Formula	Symmetry	System	Theory	CBM depth below vacuum [eV]
Cu2HgSiS3Se	Cm	(010) surface, 15.5 Å film	MS0	4.6
HfGeN2O(010) surface	Cc, monoclinic	12.3 Å thick	SG4	2.7
InAl2BAs4(11-20) surface	R3m, rhombohedral	7.9 Å thick	HSE12	3.8
germanium diiodide (GeI2)	P63mc, hexagonal	2D slab, 4 layers thick	r²SCAN+rVV10	3.7